## Ta₄WTe₁₀ [Cm], neutral point defect V_Te (site 10 of 10), supercell of 45 atoms
DFT-HSE06 results
density of electronic states g(E) within roughly 0.4 eV on either side of the Fermi level: 0.580 states/eV per atom

## SrAl₃Si [I4mm], neutral point defect V_Sr, supercell of 45 atoms
DFT (LDA) results
density of electronic states g(E) within roughly 0.4 eV on either side of the Fermi level: 0.354 states/eV per atom

## SrMg2In6 [Immm], neutral Sr vacancy, 36-atom cell
DFT-PBEsol results
density of electronic states g(E) within roughly 0.4 eV on either side of the Fermi level: 0.386 states/eV per atom

## TaMo₃S₄Se₄ [P1], point defect P_Se (site 3 of 4), substitution level 1/8
DFT (LDA) results
density of electronic states g(E) within roughly 0.4 eV on either side of the Fermi level: 0.400 states/eV per atom

## SrRu₂GeP [I4mm], neutral point defect Oᵢ, supercell of 25 atoms
DFT (LDA) results
density of electronic states g(E) within roughly 0.4 eV on either side of the Fermi level: 0.375 states/eV per atom

## Sc2Ta3C4 [C2/m], neutral Sc vacancy, 27-atom cell
r2SCAN+SOC results
density of electronic states g(E) within roughly 0.4 eV on either side of the Fermi level: 0.292 states/eV per atom

## Mg₁₅Sb [P6̄m2], point defect Cu_Mg (site 2 of 5), substitution level 1/45
DFT-PBEsol results
density of electronic states g(E) within roughly 0.4 eV on either side of the Fermi level: 0.400 states/eV per atom

## TaTi4C5 [I4/m], Si substituting for C (next to 2 Ta and 4 Ti), 1 in 15
r2SCAN+SOC results
density of electronic states g(E) within roughly 0.4 eV on either side of the Fermi level: 0.220 states/eV per atom

## IrNiGe₂Si₂ [R3̄m], point defect Al_Ge, substitution level 1/8
TM results
density of electronic states g(E) within roughly 0.4 eV on either side of the Fermi level: 0.298 states/eV per atom

## La₅Zn₂Te [I4/mcm], neutral point defect V_Zn, supercell of 32 atoms
DFT-PBEsol results
density of electronic states g(E) within roughly 0.4 eV on either side of the Fermi level: 1.254 states/eV per atom

## CaPtGa₅ [P4/mmm], point defect Cd_Ga (12-fold site), substitution level 1/20
DFT-PBEsol results
density of electronic states g(E) within roughly 0.4 eV on either side of the Fermi level: 0.303 states/eV per atom

## HfW₃N₂ [P4mm], neutral point defect V_W (site 2 of 3), supercell of 24 atoms
DFT-r2SCAN results
density of electronic states g(E) within roughly 0.4 eV on either side of the Fermi level: 0.410 states/eV per atom